Computed values

formula; space group; theory; result
InAlPBi; No. 26; PET-OMat-S (machine-learned potential); "Voigt–Reuss–Hill shear modulus 18.75 GPa; E_VRH 49.54 GPa; isotropic Poisson ratio (VRH) 0.321; isotropic aggregate V_P 3.627 km s⁻¹; polycrystalline transverse sound velocity 1.861 km s⁻¹; Debye temperature (elastic) 201.3 K"
CsOsF₆; No. 166; r2SCAN+rVV10; maximum spin magnetic moment on a single atom 1.671 μ_B